DFT results

Formula & System & Functional & Remark & Ground-state q_Bader(Hf) [e] & Bader charge of Hf with the core hole (hole charge included) [e] \\
\hline
hydroxylated m-HfO2(-111) with 2.3 terminal OH, 2.3 bridging OH and 2.3 H2O per nm² & surface Hf atom (bonded to 6 O, and to N of the adsorbate; 1.9 Å below the adsorbate-free surface's top heavy atom) beside the adsorbed product of the step O-H* + SiH2(NEt2)2 → O-SiH2(NEt2)* + HNEt2, at a coverage of 0.76/nm² & r2SCAN on r2SCAN+rVV10 geometries & the product may have lower forms & 2.66 & 2.77 \\